DFT results

1. monoclinic HfO2 [P21/c, #14], In(Hf)-Ta(Hf), charge +1, spin 1/2, about C1 symmetry, nucleus: O with 3 Hf at 2.03 to 2.16 Å, 2.74 Å from the atom with the most spin: DFT-HSE06 ¹⁷O Fermi contact term -9.62 MHz, electron–nuclear dipolar coupling constant T for ¹⁷O (A∥ = A_iso + 2T) -10.5 MHz, e²qQ/h for ¹⁷O -1.35 MHz, asymmetry parameter of the electric-field-gradient (EFG) tensor 0.52, net spin within the atom's Voronoi cell 0.060 electrons, s-orbital spin population in the atom's PAW sphere 0.002 electrons